Formula	Space group	Case	experiment	Theory	Result
DyFe3B	Imma	-	-	PBE	lattice constant a 4.799 Å; lattice parameter b 7.457 Å; c-axis length 7.957 Å
Al4 Ba1	I4/mmm	-1.5% uniaxial strain along [001]	-	revPBE+SOC	density of electronic states g(E) within roughly 0.2 eV on either side of the Fermi level 0.298 states/eV per atom
ScN (scandium nitride)	Fm-3m	on the lattice of InN	unstrained ScN (Fm-3m): band gap 0.9 eV	HSE06	calculated energy band gap 1.10 eV
C1 N1 Nb1 V1	P3m1	-	-	PET-OMat-S (machine-learned potential)	lowest zone-centre optic mode frequency (negative when imaginary) 187.4 cm^-1